Simulation summary

- V_OH defect (one H inside an O vacancy) in a-In-Ga-Zn-O with In:Ga:Zn = 3:2:1, site-averaged: HISS + transition-state theory with r²SCAN prefactors (remark: a learned potential made the glass; not checked against measurements; in r2SCAN it would probably ionise first at some sites) log10 of the hop rate (s⁻¹) for the lowest-barrier H jump between metal atoms, charge state +1, 100 °C -8.3, log10 of the hop rate (s⁻¹) for the lowest-barrier H jump between metal atoms, charge state +1, 250 °C -2.1
- amorphous phase of In-Ga-Zn-O with 1:4:1 cation stoichiometry, O atom (neighbours Ga at 1.80 Å (which has 4 O), Ga at 1.85 Å (4 O), In at 2.31 Å (6 O)), melt-quench model no. 6, without defects, 1 eV smearing, energy calibration from the experimental ZnO peak position: r²SCAN with half a core hole (remark: not checked against measurements; a learned potential made the glass) O K-edge XANES peak height (absolute cross section, peak 1 of 4) 0.97 Mb, absolute height of the 2nd of 4 peaks in the oxygen K-edge absorption spectrum 0.96 Mb, maximum cross-section of the 3rd of 4 peaks in the O K-edge absorption spectrum 1.08 Mb, maximum cross-section of the 4th of 4 peaks in the O K-edge absorption spectrum 0.68 Mb
- α-aluminium oxide (R3̄c), Hᵢ–Ca(Al) complex, charge +1, spin 1/2, about C1 symmetry, nucleus: O with 3 Al at 1.85 to 1.94 Å, 1 Ca at 2.08 Å and 1 O at 2.10 Å, 2.1 Å from the atom with the most spin: HSE06 ¹⁷O Fermi contact term -80.8 MHz, A_dip(¹⁷O) (A∥ = A_iso + 2A_dip) -63.6 MHz, ¹⁷O CQ -5.58 MHz, quadrupole asymmetry parameter 0.26, site spin magnetisation (Voronoi-cell integration) 0.375 electrons, spin-up minus spin-down s occupation in the atom's PAW sphere 0.012 electrons
- V_O carrying 2 extra F atoms near the amorphous SiO₂/orthorhombic Hf₀.₅Zr₀.₅O₂(100) interface, z = 1.9 Å into amorphous SiO₂, with z = 0 at interface 1: r2SCAN (remark: one site in one model; shallow levels aren't counted) stable charge across the gap of orthorhombic Hf0.5Zr0.5O2 0.00 e
- silicon vacancy close to the Si(001)/Si₂N₂O interface, d = 2.3 Å into Si from interface 1, 4 bonded Si neighbours: TASK (remark: one site in one model; a nearby site is lower; a lower state of another sort isn't counted; includes a wider rearrangement of the stack; the same calculation in HSE06 missed its lab check) effective correlation energy U for defect charge q = 0 1.07 eV
- oxygen vacancy near the interface of nitridation-treated SiO₂ on the polar surfaces of 4H-SiC, 5.6 Å into the amorphous SiO2 from interface 1, the Si face, (0001), of 4H-SiC against nitrided SiO2, total charge 0, reaction: Si-Si + HF → Si-F + H-Si: r²SCAN+rVV10 + transition-state theory with a kT/h prefactor (remark: one path at one site in one model; may include a change elsewhere in the stack; more than one step, with one saddle converged; not checked against measurements) log10 of the ZPE-corrected reverse rate constant in s⁻¹ at 125 °C -37.4, log10 of the ZPE-corrected reverse rate constant in s⁻¹ at 400 °C -16.6
- reactant complex of the gas-phase abstraction Ru(cod)(CO)3 + Cl → Ru(cyclo[CH2CH2CHCHCH2CHCHCH])(CO)3 + HCl, doublet; cod: 1,5-cyclooctadiene: r²SCAN-D4//ωB97X-D3(BJ) (remark: not checked against measurements) relative enthalpy at 298 K (vs. separated reactants) -167.9 kJ/mol
- GaP (F-43m), As on Ga's site at the Ga core of the Lomer edge dislocation, Burgers vector 1/2⟨110⟩, line along ⟨110⟩, glide plane (001), core structure: 5/7 ring, one defect per 15.4 Å of line: HSE06 on r²SCAN geometries (remark: the same calculation in r2SCAN missed its lab check in Si; includes the potential of a charged line, which depends on the cell; the crystal between the cell's cores is strongly sheared) Eb to the dislocation (Eb > 0 attractive), EF − E_VBM = 0.5 eV 2.53 eV, Eb to the dislocation (Eb > 0 attractive), EF − E_VBM = 1.59 eV 1.76 eV